HSE06 on r2SCAN geometries run on low-density amorphous InGaZnO4 (5.53 g/cm³), H atom (of a hydroxyl; nearest O at 0.983 and 1.97 Å; its O has Ga at 1.92 Å (which has 4 O), Ga at 1.92 Å (4 O)) at interstitial H (charge -1; as a hydroxyl; nearest metals Ga at 2.3 Å, Ga at 2.4 Å, Ga at 3.0 Å, Ga at 3.0 Å and Ga at 3.1 Å) (remark: such values missed their lab check, which had only other elements; a learned potential made the glass; metals trap two of the electrons, and in HSE06 such forms are almost never as stable as charge +1; includes a lasting rearrangement of the glass) finished: C_Q(²H) = 0.242 MHz, quadrupolar asymmetry = 0.10